Compound  Space group  Method  Density ρ [g/cc]  Decomposition energy ΔEd (compound minus competing phases) [meV atom⁻¹]
SnCo16Ca3O32  R3m  r²SCAN+U  4.85  82